Task: estimate the r2SCAN result for Ga5Ge [Cmmm].
Answer: Ga 4s PDOS at EF (states/eV/Ga atom) 0.11, Ga 4p PDOS at EF (states/eV/Ga atom) 0.23, Ge 4s PDOS at EF (states/eV/Ge atom) 0.072 and Ge 4p PDOS at EF (states/eV/Ge atom) 0.34

Q: What does r2SCAN give for ScSn5 [Cmmm]?
A: The Sc 3d PDOS at EF (states/eV/Sc atom) is 0.95, the Sn 5s PDOS at EF (states/eV/Sn atom) is 0.093 and the Sn 5p PDOS at EF (states/eV/Sn atom) is 0.40.

Q: What does r2SCAN give for Ce6Pd6P17 [I-43m]?
A: The Ce 5d PDOS at EF (states/eV/Ce atom) is 0.49, the Ce 4f PDOS at EF (states/eV/Ce atom) is 0.15, the Pd 4d PDOS at EF (states/eV/Pd atom) is 0.15 and the P 3p PDOS at EF (states/eV/P atom) is 0.092.

Q: What does r2SCAN give for Fe2Rh4ZnAl [P4/mmm]?
A: The Fe 3d PDOS at EF (states/eV/Fe atom) is 0.059, the Rh 4d PDOS at EF (states/eV/Rh atom) is 0.084, the Zn 3d PDOS at EF (states/eV/Zn atom) is 0.006 and the Al 3p PDOS at EF (states/eV/Al atom) is 0.092.

Task: estimate the r2SCAN result for LaFeCoP2 [I-4m2].
Answer: La 5d PDOS at EF (states/eV/La atom) 0.57, La 4f PDOS at EF (states/eV/La atom) 0.13, Fe 3d PDOS at EF (states/eV/Fe atom) 0.59, Co 3d PDOS at EF (states/eV/Co atom) 0.40 and P 3p PDOS at EF (states/eV/P atom) 0.17

Task: estimate the r2SCAN result for Ni6PdAl [P4/mmm].
Answer: Ni 3d PDOS at EF (states/eV/Ni atom) 0.98, Pd 4d PDOS at EF (states/eV/Pd atom) 0.69 and Al 3p PDOS at EF (states/eV/Al atom) 0.20

Task: estimate the r2SCAN result for Mg4Pd2Zn [P4/mmm].
Answer: Pd 4d PDOS at EF (states/eV/Pd atom) 0.098 and Zn 3d PDOS at EF (states/eV/Zn atom) 0.005

Task: estimate the r2SCAN result for Hf4In3 [P6/mmm].
Answer: Hf 5d PDOS at EF (states/eV/Hf atom) 0.39, In 5s PDOS at EF (states/eV/In atom) 0.008 and In 5p PDOS at EF (states/eV/In atom) 0.072

Task: estimate the r2SCAN result for HfAuGe2 [P4/nmm].
Answer: Hf 5d PDOS at EF (states/eV/Hf atom) 0.62, Au 5d PDOS at EF (states/eV/Au atom) 0.13, Ge 4s PDOS at EF (states/eV/Ge atom) 0.027 and Ge 4p PDOS at EF (states/eV/Ge atom) 0.26

Q: What does r2SCAN give for Zr5Co2Pt [I4/mcm]?
A: The Zr 4d PDOS at EF (states/eV/Zr atom) is 1.08, the Co 3d PDOS at EF (states/eV/Co atom) is 0.79 and the Pt 5d PDOS at EF (states/eV/Pt atom) is 0.19.

Q: What does r2SCAN give for FeZn7 [Fm-3m]?
A: The Fe 3d PDOS at EF (states/eV/Fe atom) is 0.79 and the Zn 3d PDOS at EF (states/eV/Zn atom) is 0.008.

Task: estimate the r2SCAN result for Sr2RhZn4Ga3 [P-4m2].
Answer: Sr 4d PDOS at EF (states/eV/Sr atom) 0.38, Rh 4d PDOS at EF (states/eV/Rh atom) 0.77, Zn 3d PDOS at EF (states/eV/Zn atom) 0.014, Ga 4s PDOS at EF (states/eV/Ga atom) 0.044 and Ga 4p PDOS at EF (states/eV/Ga atom) 0.54

Q: What does r2SCAN give for BaRhZn3 [Imma]?
A: The Ba 5d PDOS at EF (states/eV/Ba atom) is 0.89, the Rh 4d PDOS at EF (states/eV/Rh atom) is 0.25 and the Zn 3d PDOS at EF (states/eV/Zn atom) is 0.009.

Q: What does r2SCAN give for Sc2Cu4Zn5 [Fmmm]?
A: The Sc 3d PDOS at EF (states/eV/Sc atom) is 0.89, the Cu 3d PDOS at EF (states/eV/Cu atom) is 0.060 and the Zn 3d PDOS at EF (states/eV/Zn atom) is 0.007.

Q: What does r2SCAN+rVV10 give for CrHf3Se8 [R-3m]?
A: The Cr 3d PDOS at EF (states/eV/Cr atom) is 0.39, the Hf 5d PDOS at EF (states/eV/Hf atom) is 0.078 and the Se 4p PDOS at EF (states/eV/Se atom) is 0.43.

Q: What does r2SCAN give for Pd4PtSb2 [P4/mmm]?
A: The Pd 4d PDOS at EF (states/eV/Pd atom) is 0.40, the Pt 5d PDOS at EF (states/eV/Pt atom) is 0.47, the Sb 5s PDOS at EF (states/eV/Sb atom) is 0.089 and the Sb 5p PDOS at EF (states/eV/Sb atom) is 0.61.

Q: What does r2SCAN give for Ba3Ag2Zn9 [Immm]?
A: The Ba 5d PDOS at EF (states/eV/Ba atom) is 1.09, the Ag 4d PDOS at EF (states/eV/Ag atom) is 0.042 and the Zn 3d PDOS at EF (states/eV/Zn atom) is 0.007.

Task: estimate the r2SCAN result for Mg8Pd2Ag [Cm].
Answer: Pd 4d PDOS at EF (states/eV/Pd atom) 0.10 and Ag 4d PDOS at EF (states/eV/Ag atom) 0.023

Q: What does r2SCAN give for Mg14InSn [P4/mmm]?
A: The In 5s PDOS at EF (states/eV/In atom) is 0.052, the In 5p PDOS at EF (states/eV/In atom) is 0.51, the Sn 5s PDOS at EF (states/eV/Sn atom) is 0.030 and the Sn 5p PDOS at EF (states/eV/Sn atom) is 0.48.

Task: estimate the r2SCAN result for Mg2Cu2AgZn5 [P4/mbm].
Answer: Cu 3d PDOS at EF (states/eV/Cu atom) 0.053, Ag 4d PDOS at EF (states/eV/Ag atom) 0.067 and Zn 3d PDOS at EF (states/eV/Zn atom) 0.007

Task: estimate the r2SCAN+rVV10 result for Au5Sn2Sb2 [C2/m].
Answer: Au 5d PDOS at EF (states/eV/Au atom) 0.10, Sn 5s PDOS at EF (states/eV/Sn atom) 0.079, Sn 5p PDOS at EF (states/eV/Sn atom) 0.48, Sb 5s PDOS at EF (states/eV/Sb atom) 0.051 and Sb 5p PDOS at EF (states/eV/Sb atom) 0.47

Q: What does r2SCAN give for MoCu4 [I4/mmm]?
A: The Mo 4d PDOS at EF (states/eV/Mo atom) is 0.85 and the Cu 3d PDOS at EF (states/eV/Cu atom) is 0.11.

Q: What does r2SCAN give for Au3Si [Pmmn]?
A: The Au 5d PDOS at EF (states/eV/Au atom) is 0.082 and the Si 3p PDOS at EF (states/eV/Si atom) is 0.35.

Q: What does r2SCAN give for YScMg4Zn2 [P-4m2]?
A: The Y 4d PDOS at EF (states/eV/Y atom) is 0.84, the Sc 3d PDOS at EF (states/eV/Sc atom) is 0.92 and the Zn 3d PDOS at EF (states/eV/Zn atom) is 0.010.

Q: What does r2SCAN give for BaMg6Zn2 [P4/mmm]?
A: The Ba 5d PDOS at EF (states/eV/Ba atom) is 1.19 and the Zn 3d PDOS at EF (states/eV/Zn atom) is 0.006.

Task: estimate the r2SCAN+U result for EuNp(PO4)2 [P-1].
Answer: Eu 5d PDOS at EF (states/eV/Eu atom) 0.015, Eu 4f PDOS at EF (states/eV/Eu atom) 4.83, Np 6d PDOS at EF (states/eV/Np atom) 0.036, Np 5f PDOS at EF (states/eV/Np atom) 4.33, P 3p PDOS at EF (states/eV/P atom) 0.007 and O 2p PDOS at EF (states/eV/O atom) 0.047

Q: What does r2SCAN give for V5CrAl2 [I4/mmm]?
A: The V 3d PDOS at EF (states/eV/V atom) is 0.71, the Cr 3d PDOS at EF (states/eV/Cr atom) is 0.35 and the Al 3p PDOS at EF (states/eV/Al atom) is 0.053.

Task: estimate the r2SCAN result for Ca2MgZn3Ge4 [P-4m2].
Answer: Ca 3d PDOS at EF (states/eV/Ca atom) 0.14, Zn 3d PDOS at EF (states/eV/Zn atom) 0.013, Ge 4s PDOS at EF (states/eV/Ge atom) 0.038 and Ge 4p PDOS at EF (states/eV/Ge atom) 0.35

Q: What does r2SCAN give for Ba2Mg16Ga [R3m]?
A: The Ba 5d PDOS at EF (states/eV/Ba atom) is 1.11, the Ga 4s PDOS at EF (states/eV/Ga atom) is 0.036 and the Ga 4p PDOS at EF (states/eV/Ga atom) is 0.57.

Task: estimate the r2SCAN result for TiW5 [Cmmm].
Answer: Ti 3d PDOS at EF (states/eV/Ti atom) 0.55 and W 5d PDOS at EF (states/eV/W atom) 0.30

Task: estimate the r2SCAN result for SrYIn2 [P4/mmm].
Answer: Sr 4d PDOS at EF (states/eV/Sr atom) 0.42, Y 4d PDOS at EF (states/eV/Y atom) 0.75, In 5s PDOS at EF (states/eV/In atom) 0.050 and In 5p PDOS at EF (states/eV/In atom) 0.42

Q: What does r2SCAN give for Pd3Pt4In [C2/m]?
A: The Pd 4d PDOS at EF (states/eV/Pd atom) is 1.08, the Pt 5d PDOS at EF (states/eV/Pt atom) is 1.18, the In 5s PDOS at EF (states/eV/In atom) is 0.048 and the In 5p PDOS at EF (states/eV/In atom) is 0.18.